a Si dangling bond (backed by three C) with P in place of the Si near the interface of SiO2 on the polar faces of 4H-SiC (model 3) (0.7 Å inside 4H-SiC from interface 1, SiO2/4H-SiC on the (0001) Si face) was studied in DFT-HSE06 (remark: one site in one model; not checked against measurements), where its passivation reaction energy (negative if exothermic) exchanging atoms with black P and Si (Fermi level at mid-gap of 4H-SiC) equals -0.30 eV.
An O atom (in a molecule with no bond to the surface; bonded to H and C; accepting an H bond from O, donating an H bond to O) of intact adsorbed hexafluoroacetylacetone (enol) on hydroxylated α-Al2O3(0001) slab carrying 15.3 bridging OH groups per square nanometer of surface (surface coverage 0.73 nm⁻²) was studied in r2SCAN ΔSCF on r2SCAN+rVV10 geometries (remark: not checked against measurements; at best metastable, as a reacted form is lower; less sure, as electrons probably drifted into a level that the hole pulls down), where its core-level O 1s binding-energy shift (relative to O bonded to H and C in gaseous Hhfac) equals -1.20 eV and its final-state (screening) part of the O 1s shift (relative to O bonded to H and C in gaseous Hhfac) equals -1.21 eV.
Within r2SCAN-D4/SMD//B3LYP-D4, hydrolytic Si–O bond scission by water alone in aqueous Si(OH)3-OAl(OH)2(H2O) (a molecular model of aluminum silicate) (pure water, 3 explicit water molecules added, via the associative pathway) (remark: this method missed its lab check; includes the metal's uptake of water; the metal may hold too few waters; forms with a further bridge, which can be much lower, were left out) is found to have a Gibbs free energy of the reactant complex relative to the separated reactants at 25 °C of -28.8 kJ/mol, a Gibbs free energy of the first transition state (Si-O bond formation and H transfer) relative to the separated reactants at 25 °C of 45.0 kJ/mol, a relative free energy ΔG of the adduct IM1 at 25 °C (separated reactants taken as zero) of 42.9 kJ/mol, a G_rel of the 2nd TS (2 H transfers, T = 25 °C, zero at isolated reactants) of 48.1 kJ/mol, a relative free energy at 25 °C of the adduct formed as the second intermediate, with the sum of the isolated reactants set to zero of 35.0 kJ/mol and a free energy of the third transition state (Si-O bond breaking) with respect to the isolated reactants at 25 °C of 38.8 kJ/mol.
Within r2SCAN-D4//ωB97X-D3(BJ), gaseous Ti(NMe2)(OH)2 (name: (dimethylamido)dihydroxotitanium) (remark: not checked against measurements) is found to have an ionization energy without geometry relaxation of 6.47 eV and an ionization energy (adiabatic) of 6.35 eV.
one Co atom on free-standing pristine monolayer 1H-TaS2 (at the transition state for passing through) was studied in rev-vdW-DF2, where its distance from the sheet's mid-plane equals 0.09 Å, its Co Bader charge equals 0.23 e, its Hirshfeld magnetic moment of Co equals 0.41 μ_B, its N↑ − N↓ equals 0.62 μ_B, its minimum Co–S separation equals 2.29 Å and its minimum Co–Ta separation equals 2.32 Å.
The Al_Si–Cu_i pair in α-quartz SiO2 (space group P3221, trigonal) (charge +1, spin 1/2, about C1 symmetry, nucleus: O with 2 Si at 1.68 Å and 1 Cu at 1.92 Å, 1.92 Å from the atom with the most spin) was studied in DFT-HSE06, where its smallest-magnitude principal value of the ¹⁷O hyperfine tensor equals -18.1 MHz, its intermediate-magnitude principal value of the ¹⁷O hyperfine tensor equals -18.2 MHz, its largest-magnitude principal value of the ¹⁷O hyperfine tensor equals -39.3 MHz and its core spin-polarisation contribution to A_iso(¹⁷O) equals 4.56 MHz.
Within rev-vdW-DF2//r2SCAN+rVV10, the reaction Mo(CO)6 → Mo(CO)5* + CO* at a full inhibitor layer of hexanethiol (bound by HexSH → C6H13S* + ½ H2; 6.1 per nm²) on bare (110) face of tungsten (supercell area of 1.48 nm²) (remark: not checked against measurements; other bonds change too; the inhibitors move aside, over an unknown barrier; the top may be a constrained point on the way into the layer) is found to have a transition-state energy relative to the separated reactants of 3.04 eV and an inhibitor-induced shift in transition-state energy (inhibited minus uninhibited surface, each at its best site) of 7.88 eV.
Within r2SCAN on r2SCAN+rVV10 geometries, a Si atom (in C3H7Si; bonded to C, and to 4 Mo of the surface) of reacted Si(nPr)Cl3 (split into C3H7Si (on Mo) and 3 × Cl (on Mo)) on adsorbate-free Mo (110) facet (surface coverage 0.89 nm⁻²) (remark: other products may be lower) is found to have a Bader atomic charge q(Si) in the electronic ground state of 0.42 e, a q_Bader(Si) with the core hole (hole charge included) of -0.32 e and an adsorbate's uptake of Bader electrons in response to core ionisation (overstates the charge transfer) of 1.38.